[r2SCAN] β-Ga2O3 in C2/m, complex of a Cl-for-O substitution and a Be-for-Ga substitution (Cl_O–Be_Ga), charge +2, at a 4-fold site of Ga and a 3-fold site of O, C1 symmetry, atom: the defect's Cl, with 1 O, 1 Be and 1 Ga as neighbours (remark: the ground state's spin is unsure): on-site force constant along the stiffest axis (all other atoms fixed) = 22.0 eV/Å², second-largest eigenvalue of the single-atom Hessian (all other atoms frozen) = 10.8 eV/Å², on-site IFC (softest axis, other atoms fixed) = 6.57 eV/Å²